First-principles data

Within r2SCAN, iron monoaluminide (FeAl) in Pm-3m, No. 221 (in tension along [100], other stresses relaxed) (remark: a lower, probably false magnetic state was set aside) is found to have an elastic modulus E in the small-strain limit of 201 GPa.